{"formula": "perovskite CaTiO3 with 1 In for Ti and 1 Ta for Ti in 8 formula units", "case": "lowest arrangement found, stress-free, space group P1, pseudocubic axes a ≤ b ≤ c", "xc": "r2SCAN+rVV10", "remark": "not checked against measurements; includes local shifts around the defects", "mean polar off-centring of titanium along the a axis [Å]": 0.018, "b component of the average Ti polar displacement [Å]": 0.036, "average polar displacement of Ti along c [Å]": 0.070}
{"formula": "rutile TiO2 codoped with 1 Nd_Ti and 1 Ta_Ti per 16 f.u.", "case": "most stable ordering identified (Cm), optimized at zero stress, undistorted rutile axes labeled so that a ≤ b", "xc": "PBEsol", "remark": "not checked against measurements; the rutile cell is partly reconstructed; the rutile cell can't hold a distortion that may lower it; undoped rutile TiO2 comes out much too soft; includes local shifts around the defects", "mean polar off-centring of titanium along the a axis [Å]": 0.012, "b component of the average Ti polar displacement [Å]": 0.012, "average polar displacement of Ti along c [Å]": 0.081}
{"formula": "Ruddlesden-Popper phase Sr5Ti4O13 with 1 K-for-Sr and 1 Ta-for-Ti substitutions per 2 formula units", "case": "most stable ordering found, fully relaxed to zero stress, space group C2, a ≤ b in the undistorted Ruddlesden-Popper cell", "xc": "r2SCAN+rVV10", "remark": "not checked against measurements; includes local shifts around the defects", "mean polar off-centring of titanium along the a axis [Å]": 0.000, "b component of the average Ti polar displacement [Å]": 0.000, "average polar displacement of Ti along c [Å]": 0.040}